Relaxed structures from a DFT study of these cases:
- an O vacancy with added 2 F near the interface of monoclinic HfO2(001) on amorphous SiO2
- an O vacancy near the interface of monoclinic HfO2(001) on amorphous SiO2

They can include metastable forms and reference structures, such as a clean host or a free molecule. Learned potentials proposed many of the starting structures, and made any amorphous part.

A periodic cell (F2Hf50O177Si39, charge +2), relaxed in r2SCAN:
268
Lattice="11.4649 0 0 0.1224 11.5557 0 0 0 26.6217" pbc="T T T"
O 0.596 4.067 0.035
O 10.511 1.841 0.081
O 2.918 8.633 0.09
O 7.972 8.847 0.129
O 3.471 11.298 0.089
O 1.226 6.718 0.207
O 6.108 4.138 0.273
O 2.8 2.266 0.506
O 0.615 9.29 0.503
O 7.471 0.253 0.596
O 9.703 5.245 0.592
Hf 5.704 11.385 0.618
O 5.509 6.973 0.763
Hf 3.591 6.76 0.902
Hf 10.021 9.003 0.96
Hf 0.797 2.221 1.198
Hf 7.733 4.501 1.183
Hf 4.707 3.167 1.347
Hf 9.142 0.788 1.371
Hf 2.424 10.081 1.546
Hf 0.169 5.571 1.572
O 3.593 4.886 1.738
Hf 6.845 8 1.671
O 1.202 0.296 1.779
O 8.298 2.695 1.774
O 5.842 9.724 1.871
O 10.666 7.35 2.009
O 5.475 1.442 2.344
O 7.772 6.157 2.449
O 10.146 10.689 2.401
O 0.929 3.758 2.536
O 3.301 8.337 2.573
O 10.823 1.745 2.724
O 8.636 8.667 2.719
O 6.301 4.032 2.793
O 3.849 10.954 2.801
O 1.675 6.268 2.853
O 3.553 2.843 3.239
O 8.155 0.559 3.267
O 10.375 5.122 3.263
O 1.265 9.724 3.299
O 5.919 7.584 3.504
Hf 7.144 2.291 3.633
Hf 0.341 11.544 3.633
Hf 2.63 4.609 3.68
Hf 9.515 6.96 3.688
Hf 4.84 9.337 3.733
Hf 3.981 1.043 4.011
Hf 10.868 3.342 4.128
Hf 6.335 5.681 4.135
Hf 1.783 7.918 4.131
Hf 8.68 10.301 4.071
O 1.942 0.784 4.412
O 6.661 10.046 4.438
O 8.856 3.041 4.485
O 4.331 5.403 4.456
O 11.237 7.568 4.578
O 5.871 1.304 5.023
O 1.314 3.612 5.105
O 8.229 5.918 5.11
O 10.561 10.528 5.057
O 3.658 8.233 5.171
O 11.149 1.454 5.327
O 6.594 3.771 5.364
O 2.067 6.052 5.428
O 8.942 8.377 5.366
O 4.369 10.695 5.368
O 3.604 2.002 5.937
O 8.291 11.288 5.925
O 10.502 4.36 5.973
O 1.387 8.911 6.012
O 5.97 6.562 6.059
Hf 1.597 1.715 6.262
Hf 8.48 4.054 6.306
Hf 3.947 6.346 6.34
Hf 10.848 8.616 6.328
Hf 6.29 10.96 6.267
Hf 9.912 0.418 6.683
Hf 5.335 2.736 6.683
Hf 0.77 5.04 6.758
Hf 7.706 7.343 6.755
Hf 3.132 9.64 6.754
O 2.099 11.392 7.04
O 8.972 2.239 7.12
O 4.336 4.504 7.115
O 6.687 9.104 7.081
O 11.309 6.832 7.237
O 6.221 1.042 7.652
O 1.661 3.344 7.72
O 10.896 10.277 7.668
O 8.574 5.654 7.77
O 4 7.927 7.782
O 0.098 1.297 7.946
O 4.781 10.519 7.942
O 7.013 3.634 7.977
O 2.437 5.91 8.043
O 9.355 8.202 8.01
O 8.843 0.107 8.507
O 4.34 2.445 8.578
O 11.176 4.705 8.667
O 6.669 7.044 8.708
O 2.101 9.313 8.729
Hf 7.914 1.885 8.876
Hf 3.315 4.16 8.927
Hf 5.672 8.806 8.915
Hf 1.089 11.114 8.872
Hf 10.229 6.508 9.035
Hf 4.713 0.591 9.267
Hf 9.384 9.856 9.301
Hf 0.154 2.865 9.358
Hf 7.106 5.2 9.397
Hf 2.47 7.445 9.402
O 2.701 0.354 9.594
O 7.397 9.605 9.659
O 5.059 4.927 9.833
O 9.632 2.443 9.889
O 0.484 7.176 9.948
O 11.273 10.09 10.245
O 6.597 0.861 10.251
O 2.053 3.091 10.308
O 8.96 5.392 10.405
O 0.459 0.97 10.535
O 7.317 3.314 10.527
O 4.354 7.756 10.451
O 5.17 10.229 10.502
O 2.744 5.565 10.636
O 9.567 7.971 10.694
O 4.328 1.515 11.146
O 8.978 10.999 11.093
O 11.28 3.763 11.325
Hf 2.324 1.145 11.513
O 6.681 6.084 11.517
O 2.073 8.479 11.521
Hf 7.091 10.529 11.536
Hf 9.212 3.658 11.596
Hf 4.7 5.894 11.595
Hf 11.312 8.402 11.679
Hf 10.596 0.089 11.846
Hf 6.133 2.222 11.784
Hf 1.611 4.436 11.975
Hf 4.071 9.444 11.988
O 2.86 10.897 12.084
Hf 8.307 7.058 12.348
O 7.38 8.768 12.292
O 4.942 3.842 12.472
O 1.628 7.439 12.475
O 9.628 1.688 12.844
O 10.86 9.945 12.754
O 7.199 0.709 12.877
O 2.536 2.832 12.923
O 7.605 3.118 13.047
O 0.721 0.653 13.15
O 9.451 4.969 13.08
O 10.396 7.226 13.149
O 4.153 7.716 13.133
O 5.443 10.566 13.073
O 3.187 5.473 13.172
O 0.626 5.297 13.45
Si 4.009 3.081 13.601
O 4.759 1.592 13.699
Si 8.224 1.747 13.677
Si 2.817 6.961 13.65
Si 10.614 5.749 13.902
Si 5.036 0.044 14.302
O 7.981 6.922 14.294
O 1.541 9.825 14.259
Si 0.797 11.296 14.488
O 4 3.717 15.041
O 3.899 10.963 15.04
O 2.233 7.391 15.07
O 10.761 11.05 15.097
O 8.16 1.698 15.292
O 6.151 0.193 15.427
O 10.523 5.476 15.492
Si 1.526 8.796 15.528
O 8.888 9.1 15.485
O 1.533 0.414 15.705
Si 8.121 7.664 15.712
O 11.437 8.611 15.875
Si 10.274 9.759 15.982
Si 6.877 1.356 16.285
O 6.647 7.876 16.315
Si 2.886 11.081 16.299
O 5.949 2.682 16.47
Si 4.591 3.578 16.546
O 2.375 9.573 16.675
O 8.902 6.83 16.88
O 4.827 5.091 17.046
Si 10.195 5.88 17.05
O 3.416 2.889 17.397
O 3.459 0.258 17.537
O 10.153 10.237 17.495
O 11.443 6.71 17.647
O 7.21 0.734 17.728
O 4.506 7.677 17.697
Si 6.018 8.284 17.738
O 2.462 6.046 17.882
O 6.261 9.871 17.858
Si 4.054 6.155 18.002
O 9.985 4.677 18.159
Si 3.055 1.625 18.332
O 1.486 1.56 18.653
Si 1.13 6.394 18.729
Si 7 11.024 18.73
O 6.659 7.59 19.037
Si 10.023 10.501 19.076
O 10.695 0.3 19.428
O 8.426 10.596 19.381
F 4.427 5.713 19.469
O 3.99 1.736 19.623
Si 10.711 4.338 19.619
O 0.661 5.132 19.618
O 1.378 7.681 19.652
Si 0.347 1.397 19.804
O 11.002 2.78 19.851
O 10.748 9.303 19.894
O 5.91 11.344 19.872
O 1.799 10.121 20.442
O 7.535 5.696 20.52
Si 0.736 8.887 20.496
Si 6.81 7.131 20.556
Si 4.8 0.793 20.658
O 9.872 4.787 20.932
O 1.129 0.989 21.185
F 7.69 8.233 21.26
O 3.642 0.029 21.527
O 5.825 1.728 21.461
O 5.479 6.954 21.474
Si 8.449 4.982 21.649
Si 2.168 11.241 21.572
O 5.272 4.24 21.862
O 7.775 3.556 22.089
O 0.56 8.46 22.052
Si 6.249 3.024 22.304
Si 5.084 5.734 22.467
O 8.487 6.026 22.916
O 3.599 5.837 23.045
O 1.714 10.605 23.016
Si 0.766 9.313 23.408
O 6.036 2.511 23.841
O 6.055 5.772 23.78
O 10.803 9.779 23.982
Si 7.444 6.492 24.088
O 10.146 0.684 24.319
O 1.704 4.787 24.323
O 7.188 8.066 24.321
O 11.336 2.953 24.389
Si 3.246 5.198 24.497
O 8.303 10.374 24.491
O 3.528 1.402 24.562
O 1.373 8.383 24.587
O 10.673 5.429 24.785
Si 9.826 10.749 24.797
Si 4.798 2.425 24.852
O 4.096 3.869 24.9
Si 0.371 4.348 25.046
Si 11.125 1.591 25.183
Si 7.312 9.365 25.288
O 8.099 5.923 25.486
O 1.141 1.025 25.686
O 3.52 6.232 25.662
O 5.968 10.145 25.695
Si 9.688 6.145 25.834
Si 2.779 1.062 25.96
O 10.13 7.663 26.028
Si 1.422 8.201 26.182
O 5.221 1.806 26.322
O 9.992 10.761 26.422

A periodic cell (F2Hf50O177Si39), relaxed in r2SCAN:
268
Lattice="11.4649 0 0 0.1224 11.5557 0 0 0 26.6217" pbc="T T T"
O 0.587 4.081 0.035
O 10.514 1.849 0.083
O 2.907 8.649 0.076
O 7.969 8.86 0.13
O 3.476 11.316 0.077
O 1.213 6.728 0.2
O 6.122 4.159 0.277
O 2.792 2.288 0.492
O 0.605 9.303 0.493
O 7.469 0.274 0.585
O 9.694 5.258 0.582
O 5.497 7.011 0.743
Hf 5.7 11.408 0.652
Hf 3.584 6.782 0.918
Hf 10.017 9.017 0.973
Hf 0.795 2.236 1.211
Hf 7.739 4.508 1.204
Hf 9.136 0.801 1.383
Hf 4.716 3.186 1.36
Hf 2.424 10.098 1.541
Hf 0.164 5.582 1.584
O 3.611 4.905 1.73
Hf 6.843 8.003 1.682
O 1.207 0.316 1.766
O 8.309 2.705 1.778
O 5.864 9.743 1.875
O 10.659 7.359 2
O 5.476 1.449 2.333
O 10.141 10.699 2.386
O 0.928 3.771 2.536
O 7.766 6.168 2.45
O 3.306 8.354 2.551
O 10.824 1.753 2.728
O 8.636 8.674 2.721
O 6.302 4.034 2.801
O 1.689 6.276 2.831
O 3.859 10.968 2.778
O 3.552 2.859 3.218
O 8.148 0.569 3.26
O 10.369 5.132 3.254
O 1.257 9.739 3.259
O 5.905 7.59 3.491
Hf 0.225 0.008 3.643
Hf 7.153 2.308 3.663
Hf 2.634 4.625 3.694
Hf 9.516 6.975 3.707
Hf 4.847 9.359 3.739
Hf 3.983 1.06 4.017
Hf 10.872 3.358 4.15
Hf 1.787 7.939 4.121
Hf 8.68 10.315 4.085
Hf 6.334 5.693 4.162
O 1.946 0.794 4.402
O 6.666 10.042 4.443
O 8.863 3.047 4.49
O 4.335 5.401 4.463
O 11.242 7.571 4.561
O 5.876 1.327 5.014
O 10.559 10.559 5.035
O 1.324 3.644 5.097
O 8.236 5.935 5.11
O 3.66 8.258 5.149
O 11.162 1.475 5.333
O 4.386 10.734 5.342
O 6.609 3.79 5.374
O 2.076 6.085 5.416
O 8.961 8.395 5.368
O 3.606 2.05 5.897
O 1.375 8.983 5.915
O 8.291 11.312 5.914
O 10.509 4.376 5.966
O 5.97 6.594 6.047
Hf 1.602 1.743 6.282
Hf 8.488 4.06 6.34
Hf 10.861 8.628 6.337
Hf 6.291 10.969 6.287
Hf 3.94 6.362 6.371
Hf 9.915 0.424 6.703
Hf 5.327 2.756 6.707
Hf 3.117 9.662 6.736
Hf 0.784 5.068 6.784
Hf 7.712 7.353 6.78
O 2.15 11.456 7.04
O 8.977 2.242 7.125
O 4.369 4.535 7.129
O 6.721 9.13 7.088
O 11.321 6.859 7.226
O 6.218 1.055 7.646
O 10.89 10.285 7.637
O 1.663 3.356 7.713
O 8.586 5.656 7.767
O 4.011 7.963 7.756
O 4.789 10.528 7.928
O 0.107 1.297 7.952
O 7.024 3.632 7.989
O 2.453 5.925 8.038
O 9.358 8.201 8.026
O 8.83 0.088 8.511
O 4.288 2.437 8.541
O 2.016 9.309 8.504
O 11.167 4.714 8.63
O 6.676 7.042 8.677
Hf 7.917 1.879 8.899
Hf 5.672 8.813 8.933
Hf 1.097 11.122 8.879
Hf 3.323 4.213 8.971
Hf 10.237 6.521 9.063
Hf 4.705 0.602 9.282
Hf 9.385 9.84 9.349
Hf 0.168 2.898 9.378
Hf 7.109 5.212 9.429
Hf 2.496 7.561 9.445
O 2.71 0.261 9.678
O 7.395 9.545 9.715
O 5.099 4.9 9.841
O 9.642 2.443 9.87
O 0.531 7.117 9.91
O 6.592 0.846 10.244
O 11.263 10.138 10.198
O 2.033 3.175 10.317
O 8.972 5.392 10.412
O 4.43 7.738 10.38
O 7.337 3.298 10.537
O 5.136 10.234 10.506
O 0.469 1.001 10.556
O 2.828 5.601 10.629
O 9.693 7.929 10.716
O 4.322 1.607 11.087
O 2.108 8.85 11.104
O 8.966 10.967 11.128
O 11.257 3.865 11.272
Hf 2.32 1.221 11.548
O 6.715 6.12 11.496
Hf 9.218 3.628 11.601
Hf 4.71 5.924 11.609
Hf 7.058 10.464 11.596
Hf 0.112 8.259 11.702
Hf 6.133 2.201 11.792
Hf 10.748 11.546 11.827
Hf 3.851 9.476 11.894
Hf 1.555 4.593 12.042
Hf 8.411 7.025 12.349
O 7.53 8.761 12.357
O 3.013 11.147 12.364
O 5.012 3.859 12.463
O 1.459 6.872 12.547
O 10.99 9.84 12.7
O 9.631 1.659 12.802
O 7.202 0.671 12.877
O 2.55 2.902 12.891
O 4.004 7.721 12.993
O 7.601 3.076 13.06
O 9.366 4.927 13.107
O 5.449 10.519 13.075
O 0.674 0.65 13.167
O 3.293 5.395 13.249
O 10.474 7.078 13.173
O 4.761 1.613 13.649
Si 4.02 3.143 13.565
Si 2.714 6.883 13.565
Si 8.239 1.704 13.653
O 0.485 4.799 13.679
Si 10.59 5.597 13.955
Si 5.007 0.043 14.242
O 1.577 9.791 14.247
O 8.008 6.895 14.312
Si 0.798 11.253 14.466
O 2.286 7.367 15.047
O 4.04 3.677 15.052
O 3.905 10.997 15.072
O 10.754 10.978 15.056
O 8.184 1.658 15.277
O 6.118 0.216 15.39
Si 1.57 8.749 15.505
O 8.901 9.06 15.542
O 10.403 5.432 15.563
O 1.494 0.359 15.724
Si 8.109 7.633 15.721
O 11.479 8.57 15.878
Si 10.309 9.707 15.976
Si 6.884 1.337 16.246
O 6.62 7.871 16.296
Si 2.874 11.055 16.299
O 5.992 2.681 16.505
Si 4.615 3.548 16.545
O 2.398 9.534 16.668
O 8.829 6.818 16.955
O 4.817 5.061 17.079
Si 10.118 5.859 17.099
O 3.436 2.854 17.393
O 10.224 10.225 17.488
O 3.399 0.216 17.581
O 7.22 0.694 17.689
O 11.375 6.69 17.691
O 4.478 7.655 17.693
Si 5.989 8.263 17.716
O 2.421 6.03 17.865
O 6.227 9.848 17.871
Si 4.016 6.134 17.992
O 9.93 4.659 18.225
Si 3.039 1.611 18.331
O 1.468 1.605 18.666
Si 1.097 6.372 18.726
Si 7.002 11.007 18.7
O 6.631 7.562 19.018
Si 10.037 10.489 19.056
O 8.433 10.566 19.34
O 10.692 0.293 19.437
F 4.357 5.721 19.481
O 3.973 1.723 19.63
O 0.651 5.105 19.627
Si 10.694 4.326 19.657
O 1.363 7.653 19.659
Si 0.34 1.395 19.814
O 10.977 2.766 19.91
O 10.748 9.299 19.903
O 5.939 11.36 19.864
O 1.808 10.096 20.437
O 7.535 5.693 20.516
Si 6.796 7.122 20.535
Si 0.734 8.871 20.494
Si 4.806 0.787 20.646
O 9.876 4.793 20.981
O 1.139 0.966 21.181
F 7.673 8.236 21.229
O 3.657 0.002 21.516
O 5.813 1.736 21.463
O 5.472 6.95 21.465
Si 2.181 11.22 21.562
Si 8.439 4.996 21.663
O 5.258 4.247 21.869
O 7.761 3.57 22.1
O 0.557 8.452 22.052
Si 6.235 3.03 22.309
Si 5.072 5.743 22.471
O 8.467 6.056 22.914
O 3.587 5.855 23.047
O 1.727 10.59 23.008
Si 0.761 9.313 23.404
O 6.03 2.519 23.843
O 6.046 5.79 23.779
O 10.799 9.801 23.959
Si 7.43 6.522 24.093
O 10.14 0.698 24.319
O 1.697 4.793 24.323
O 7.163 8.093 24.322
O 11.328 2.964 24.393
Si 3.236 5.218 24.506
O 8.3 10.381 24.485
O 3.525 1.425 24.559
O 1.357 8.382 24.584
O 10.665 5.441 24.78
Si 9.823 10.759 24.795
Si 4.793 2.444 24.861
O 4.099 3.893 24.888
Si 0.362 4.361 25.052
Si 11.123 1.599 25.188
Si 7.303 9.389 25.302
O 8.095 5.95 25.477
O 1.141 1.024 25.662
O 3.506 6.253 25.664
O 5.964 10.175 25.703
Si 9.684 6.165 25.832
Si 2.775 1.079 25.958
O 10.126 7.683 26.015
Si 1.41 8.21 26.183
O 5.218 1.833 26.325
O 9.991 10.767 26.413

A periodic cell (F2Hf50O177Si39, charge +2), relaxed in r2SCAN:
268
Lattice="11.4649 0 0 0.1224 11.5557 0 0 0 26.6217" pbc="T T T"
O 10.508 1.811 0.112
O 0.502 4.08 0.067
O 2.883 8.642 0.105
O 7.924 8.82 0.099
O 3.463 11.338 0.081
O 1.16 6.742 0.188
O 6.183 4.163 0.296
O 2.802 2.307 0.508
O 9.615 5.311 0.49
O 0.583 9.314 0.505
O 7.456 0.242 0.637
Hf 5.663 11.401 0.709
O 5.422 6.988 0.781
Hf 3.506 6.777 1.014
Hf 9.988 9.004 0.974
Hf 0.795 2.229 1.222
Hf 7.786 4.479 1.257
Hf 9.147 0.771 1.409
Hf 4.739 3.189 1.389
Hf 0.121 5.577 1.58
Hf 2.413 10.106 1.552
Hf 6.816 7.969 1.67
O 1.2 0.311 1.774
O 8.312 2.663 1.802
O 3.623 4.879 1.76
O 5.857 9.71 1.884
O 10.63 7.345 1.995
O 5.484 1.437 2.358
O 10.142 10.674 2.402
O 0.919 3.77 2.548
O 7.75 6.155 2.466
O 3.295 8.354 2.578
O 10.821 1.739 2.739
O 8.609 8.659 2.715
O 6.304 4.006 2.824
O 1.705 6.274 2.787
O 3.878 10.966 2.764
O 3.558 2.843 3.236
O 10.32 5.102 3.214
O 8.156 0.548 3.292
O 1.261 9.734 3.277
O 5.897 7.572 3.5
Hf 7.149 2.278 3.693
Hf 2.625 4.605 3.697
Hf 9.492 6.964 3.709
Hf 0.341 11.551 3.66
Hf 4.847 9.341 3.75
Hf 3.978 1.044 4.035
Hf 1.777 7.925 4.134
Hf 8.674 10.289 4.099
Hf 10.866 3.342 4.155
Hf 6.324 5.675 4.175
O 1.945 0.779 4.41
O 8.86 3.032 4.5
O 4.326 5.385 4.473
O 6.66 10.028 4.455
O 11.232 7.552 4.555
O 5.872 1.302 5.038
O 1.318 3.622 5.106
O 8.228 5.918 5.119
O 10.558 10.539 5.051
O 3.656 8.238 5.164
O 11.155 1.46 5.337
O 4.375 10.714 5.348
O 6.607 3.769 5.391
O 2.063 6.066 5.403
O 8.951 8.377 5.368
O 3.603 2.028 5.92
O 1.372 8.953 5.938
O 8.288 11.283 5.936
O 10.504 4.372 5.959
O 5.962 6.574 6.059
Hf 1.598 1.728 6.288
Hf 8.486 4.046 6.348
Hf 10.852 8.611 6.34
Hf 6.287 10.953 6.298
Hf 3.933 6.347 6.37
Hf 9.912 0.408 6.711
Hf 5.329 2.737 6.72
Hf 3.12 9.647 6.746
Hf 0.779 5.05 6.783
Hf 7.706 7.335 6.787
O 2.135 11.43 7.042
O 8.975 2.227 7.133
O 4.367 4.519 7.138
O 6.712 9.108 7.097
O 11.313 6.838 7.225
O 6.22 1.037 7.662
O 1.663 3.342 7.723
O 10.889 10.266 7.653
O 8.582 5.64 7.776
O 4.007 7.941 7.773
O 4.785 10.512 7.934
O 0.104 1.286 7.953
O 7.023 3.618 8.005
O 2.446 5.909 8.034
O 9.355 8.185 8.026
O 8.839 0.079 8.53
O 2.026 9.297 8.539
O 4.301 2.426 8.564
O 11.162 4.697 8.634
O 6.677 7.025 8.696
Hf 7.918 1.866 8.909
Hf 5.674 8.794 8.937
Hf 1.093 11.112 8.878
Hf 3.333 4.194 8.965
Hf 10.232 6.501 9.058
Hf 4.71 0.583 9.289
Hf 9.386 9.821 9.348
Hf 0.165 2.881 9.378
Hf 7.111 5.193 9.439
Hf 2.498 7.525 9.435
O 2.709 0.263 9.666
O 7.397 9.536 9.718
O 9.644 2.432 9.885
O 5.101 4.893 9.864
O 0.52 7.115 9.903
O 11.273 10.107 10.217
O 6.598 0.832 10.257
O 2.044 3.15 10.32
O 8.972 5.381 10.423
O 4.422 7.725 10.409
O 0.467 0.983 10.546
O 5.143 10.217 10.507
O 7.341 3.287 10.554
O 2.827 5.586 10.623
O 9.668 7.929 10.721
O 4.326 1.569 11.112
O 2.105 8.806 11.131
O 8.972 10.941 11.138
O 11.271 3.839 11.287
Hf 2.32 1.2 11.541
O 6.719 6.109 11.546
Hf 9.222 3.617 11.612
Hf 4.72 5.909 11.633
Hf 7.057 10.462 11.592
Hf 0.088 8.284 11.679
Hf 10.623 0.004 11.827
Hf 6.139 2.189 11.804
Hf 3.889 9.437 11.906
Hf 1.6 4.555 11.998
O 2.981 11.086 12.324
Hf 8.423 7.035 12.353
O 7.503 8.748 12.368
O 5.004 3.837 12.48
O 1.478 6.925 12.521
O 10.973 9.854 12.723
O 9.631 1.642 12.805
O 7.198 0.651 12.875
O 2.555 2.879 12.898
O 4.011 7.717 13.043
O 0.686 0.671 13.147
O 7.612 3.056 13.083
O 9.389 4.936 13.107
O 10.507 7.096 13.127
O 5.422 10.496 13.07
O 3.271 5.405 13.255
Si 4.024 3.102 13.578
O 0.548 4.892 13.63
Si 2.706 6.895 13.601
O 4.76 1.578 13.676
Si 8.241 1.671 13.661
Si 10.617 5.63 13.918
Si 4.984 0.001 14.255
O 1.519 9.844 14.279
O 8.201 6.971 14.369
Si 0.787 11.327 14.485
O 2.17 7.403 15.04
O 4.055 3.662 15.057
O 3.862 10.984 15.073
O 10.737 11.084 15.066
O 8.189 1.564 15.28
O 6.12 0.102 15.386
O 10.487 5.431 15.517
Si 1.486 8.79 15.532
O 8.842 9.226 15.635
O 1.503 0.455 15.712
Si 8.318 7.682 15.796
O 11.386 8.654 15.911
Si 10.277 9.854 16.035
Si 6.895 1.218 16.243
Si 2.842 11.1 16.309
O 6.008 2.567 16.479
Si 4.682 3.493 16.522
O 6.846 7.61 16.463
O 4.37 8.284 16.746
O 2.238 9.632 16.715
O 4.998 5.012 17.035
Si 10.435 5.928 17.048
O 9.236 7.017 16.987
O 3.496 2.906 17.438
Si 5.788 8.328 17.4
O 0.411 6.556 17.486
O 10.24 10.414 17.534
O 3.403 0.262 17.571
O 7.206 0.563 17.681
O 6.459 9.605 18.074
O 10.156 4.773 18.181
Si 4.406 5.771 18.31
O 2.877 6.16 18.305
Si 3.082 1.646 18.36
O 1.518 1.694 18.717
O 5.519 7.043 18.726
Si 1.352 6.447 18.796
Si 7.061 10.943 18.787
Si 10.093 10.643 19.117
O 10.731 0.451 19.516
F 4.652 4.817 19.539
O 8.505 10.679 19.471
O 4.032 1.717 19.646
O 1.406 7.82 19.608
Si 10.795 4.47 19.669
O 0.745 5.276 19.735
Si 0.407 1.526 19.891
O 10.806 9.433 19.923
O 5.921 11.303 19.868
O 11.094 2.931 20.009
O 7.334 5.707 20.239
Si 6.303 6.925 20.242
F 7.027 8.3 20.392
Si 0.789 8.995 20.5
O 1.859 10.22 20.472
Si 4.854 0.784 20.672
O 9.767 4.974 20.823
O 1.207 1.083 21.252
O 5.913 1.72 21.446
Si 8.304 5.138 21.449
O 5.164 6.771 21.351
O 3.706 0.064 21.595
Si 2.222 11.316 21.626
O 7.689 3.726 22.006
O 5.124 4.145 22.002
O 0.617 8.519 22.043
Si 6.245 3.022 22.321
Si 4.932 5.66 22.522
O 8.276 6.307 22.595
O 3.482 5.819 23.148
O 1.729 10.663 23.052
Si 0.78 9.362 23.411
O 5.996 5.877 23.718
O 6.105 2.49 23.86
Si 7.381 6.648 23.925
O 10.792 9.796 23.957
O 7.064 8.192 24.239
O 10.139 0.682 24.329
O 11.177 2.988 24.427
O 1.727 4.571 24.41
O 8.285 10.4 24.492
O 3.575 1.455 24.585
Si 3.21 5.139 24.599
O 1.371 8.422 24.588
O 10.743 5.524 24.744
Si 9.813 10.749 24.794
Si 4.867 2.44 24.888
O 4.21 3.91 24.951
Si 0.313 4.342 25.074
Si 11.092 1.603 25.204
O 8.154 6.033 25.21
Si 7.265 9.42 25.291
O 1.147 1.096 25.653
Si 9.677 6.222 25.735
O 5.947 10.226 25.725
O 3.402 6.195 25.756
Si 2.78 1.111 25.962
O 10.128 7.732 25.988
Si 1.389 8.229 26.183
O 5.269 1.842 26.365
O 9.957 10.754 26.423
